DFT results

At the HSE06 hybrid DFT level, the (001) surface of W-Mo compound W4Mo3 (C2/m) (film thickness 15.6 Å) (remark: doubtful: it includes the strain energy of another functional's geometry) shows a specific surface energy of 4.23 J m⁻².
According to GGA-PBEsol, Ta_{As} in silver orthoarsenate (P-43n) (1 out of 4) has an average DOS within approximately ±0.4 eV of the Fermi level of 0.308 states/eV per atom.
At the SevenNet-l3i5 (machine-learned potential) level, Ti2CoCu (P4mm) (remark: doubtful: it relaxed to a cell whose proportions differ from the given one's by over 8%; without LO-TO splitting) shows a maximum zone-center phonon frequency (no LO-TO splitting) of 297 cm^-1.
According to r2SCAN meta-GGA, the (100) surface of Pt7Ga2Sn (I4/mmm) (6.1 Å film) has a computed band gap of 0.00 eV.
According to MACE-MPA-0 (machine-learned potential), the Fe-Co-Pt-Ni compound Fe5Co2Pt2Ni (P4mm) has a lowest zone-center optical phonon frequency (negative if imaginary) of 58.05 cm^-1.
At the MACE-MPA-0 (machine-learned potential) level, the Mg-Ga-Al compound Mg6Ga5Al (Immm) (remark: without LO-TO splitting) shows a maximum zone-center phonon frequency (no LO-TO splitting) of 231 cm^-1.
According to WC, La6Pt4CuAuIn6 (P-62m) has an average DOS within approximately ±0.4 eV of the Fermi level of 0.598 states/eV per atom.
According to GGA-PBEsol, neutral v_{Co} (site 2 of 3) in Cr-Co compound CrCo7 (P-6m2) (calculated in a cell of 24 atoms) (remark: doubtful) has an average outward movement of the atoms coordinating the defect site of -0.022 Å and a maximum displacement of a host atom from its unrelaxed position of 0.044 Å.
At the r2SCAN meta-GGA level, a (010)-oriented MgCu2SiSe3Te surface (Cm) (film thickness 12.2 Å) shows a valence band maximum below the vacuum level of 5.58 eV.
At the HISS+SOC level, the (100) surface of Mg-Hf-Bi compound MgHfBi (P4/nmm) (film thickness 6.5 Å) shows a work function of 3.94 eV.
At the OFR2 level, Ti_{Y} in yttrium iron silicide (YFeSi) (P4/nmm) (1 out of 8) shows an average DOS within approximately ±0.4 eV of the Fermi level of 0.798 states/eV per atom.
According to r²SCAN+D3(BJ)-ATM, the (10-10) surface of hafnium rhodium arsenide (HfRhAs) (P-62m) (film thickness 17.2 Å) has a specific surface energy of 2.20 J m⁻².
At the DFT-LDA level, CuSbTe (Pnma) (remark: doubtful: it includes the strain energy of another functional's geometry) shows an E_form of 0.01 eV atom⁻¹.
At the rVV10 level, In6TeS2Se3 (Cm) shows a lowest zone-center optical phonon frequency (negative if imaginary) of 34.80 cm^-1.
At the r²SCAN+SOC level, a neutral In vacancy (site 2 of 3) in In3GaAs4 (P3m1) (32-atom cell, from the pure elements) (remark: doubtful: it includes the strain energy of another functional's geometry) shows a defect formation energy of 3.66 eV.
At the TM level, the (110) surface of Nb-Pd-Ga compound NbPdGa (I4mm) (film thickness 6.1 Å) shows an average DOS within approximately ±0.2 eV of the Fermi level of 0.581 states/eV per atom.